Simulation summary

We ran r2SCAN meta-GGA on YInWO6 (space group P42nm) and found that its electrons per atom (filled shells, W 5d) is 3.0, its band centre from the valence band top (filled shells, W 5d) is -4.37 eV, its electrons per atom (filled shells, O 2p) is 4.9 and its band centre from the valence band top (filled shells, O 2p) is -2.38 eV. We ran r2SCAN meta-GGA on YSc4Ni5 (space group P4/mmm) and found that its electrons per atom (filled shells, Y 4d) is 2.3, its band centre from the Fermi level (filled shells, Y 4d) is -2.20 eV, its electrons per atom (filled shells, Sc 3d) is 2.0, its band centre from the Fermi level (filled shells, Sc 3d) is -2.18 eV, its electrons per atom (filled shells, Ni 3d) is 8.9 and its band centre from the Fermi level (filled shells, Ni 3d) is -2.04 eV.